Calculated properties

SrNiAlSi₂ (space group I4̄m2, tetragonal)
functional: r²SCAN
states at the Fermi level: 0.28 per eV per atom

D022-MgAl₃
functional: r²SCAN
bulk modulus: 74 GPa

Mg2InGa (space group P4/mmm)
functional: r²SCAN
field gradient Vzz (Mg): -0.14 ×10²¹ V/m²
field gradient's asymmetry (Mg): 0.56
quadrupole coupling size (Mg): 0.654 MHz
highest NQR line (Mg): 0.186 MHz
field gradient Vzz (In): -4.89 ×10²¹ V/m²
field gradient's asymmetry (In): 0.00

BiCuF6 (space group R-3)
functional: r2SCAN shifted to the HSE06 gap
calculated onset above band gap: 0.02 eV
onset of direct absorption at 10 per μm: 2.37 eV
direct absorption at 589 nm: 0.00 per μm
efficiency of an ideal solar cell 0.5 μm thick by direct absorption: 17.5 %